First-principles data

compound	symmetry	system	method	remark	substitutional energy [eV]
Pt2AgSn4	R-3m	Sb substituting for Sn (4-fold site), 1 in 16	SevenNet-l3i5 (machine-learned potential)	-	0.2
trirutile MgBi2O6	-	Ni on the Bi site (NiBi), 1 out of 8	GGA-PBEsol	doubtful: the cell isn't fully relaxed	3.2
L12-ordered Fe3Pt	-	Cd on the Pt site (CdPt), 1 out of 8	r²SCAN	doubtful: it includes the strain energy of another functional's geometry	2.0
Pt4SSe5Te2	P3m1, trigonal	P on the Se site (PSe) (site 1 of 5), 1 out of 15	r2SCAN+SOC	doubtful: it includes the strain energy of another functional's geometry	0.3
Mg2SiO4	P-3m1, trigonal	Nb on the Si site (NbSi), 1 out of 6	r²SCAN	doubtful: the run may have ended in a false, metastable or unconverged electronic or spin state	3.2
BaP3	P21/c, monoclinic	Sr on the Ba site (SrBa), 1 out of 8	PET-OMAD-S+D3(BJ) (machine-learned potential)	-	0.2
fluorite-type AuAl2	-	vanadium on the Au site, 1 out of 8	HSE	doubtful	3.1
Nb2PtPd9	P4/mmm, tetragonal	Au on the Pd site (AuPd) (site 3 of 4), 1 out of 18	PET-OMAD-S (machine-learned potential)	-	0.7
LuAuAl	P31m, trigonal	Y on the Lu site (YLu), 1 out of 9	r²SCAN	-	-0.1
akimotoite (MgSiO3)	R-3, rhombohedral	Ta on the Mg site (TaMg), 1 out of 8	HSE	doubtful: it includes the strain energy of another functional's geometry	6.1
Cu3TeS3F	R3m, rhombohedral	Al on the Te site (AlTe), 1 out of 4	MS-B86bl	doubtful: it includes the strain energy of another functional's geometry	-3.8
InGa7P5As3	Pm	Sn substituting for Ga (site 2 of 7), 1 in 28	rev-vdW-DF2	doubtful: it includes the strain energy of another functional's geometry	1.3